First-principles data

At the r2SCAN+rVV10 level, Mn substituting for Ir (next to 12 Ir) in RuIr7 (space group Fm-3m) (1 in 28) shows a density of states within about 0.4 eV of the Fermi energy of 0.909 states/eV per atom, a degree of spin polarisation around EF of -0.41 % and a largest on-site spin moment of 3.519 μB.